MS2 predicts that PbSn (space group No. 216) has a bulk modulus of 36 GPa.
GGA-PBEsol gives InAsAlN3 (space group No. 4) a hole mass (harmonic mean over directions) of 1.630 m_e.
GGA-PBE gives a free-standing 2D crystal of ScSbSe2Te (remark: doubtful) an electron affinity of 4.9 eV.
GGA-PBE predicts that ordered Hg0.5Zn0.5Se (space group No. 156) (external pressure of 1 GPa) has a lattice constant a of 4.199 Å, a lattice constant c of 34.79 Å, a density of 6.625 g/cm³, a mean distance to the nearest neighbour of 2.549 Å, a shortest distance from Hg to its first shell of neighbours of 2.648 Å and a longest distance from Hg to its first shell of neighbours of 2.665 Å.